Simulation summary

| formula | symmetry | theory | result |
|---|---|---|---|
| CuAg$_2$Ga$_8$ | Immm | r2SCAN | interband contribution to ε$_2$ at 3 eV 9.8; interband contribution to ε$_2$ at 5 eV 3.1 |
| SmPdSi | Pnma | r2SCAN | interband contribution to ε$_2$ at 3 eV 9.0; interband contribution to ε$_2$ at 5 eV 9.7 |
| Sr$_4$CuTi$_3$O$_{12}$ | Im$\bar{3}$m | r2SCAN | interband contribution to ε$_2$ at 0.5 eV 7.9; interband contribution to ε$_2$ at 0.75 eV 5.4; interband contribution to ε$_2$ at 1 eV 5.1; interband contribution to ε$_2$ at 1.25 eV 4.6; interband contribution to ε$_2$ at 1.5 eV 3.2; interband contribution to ε$_2$ at 2 eV 3.6 |
| YbCoGa$_5$ | P4/mmm | r2SCAN | interband contribution to ε$_2$ at 3 eV 21; interband contribution to ε$_2$ at 5 eV 7.0 |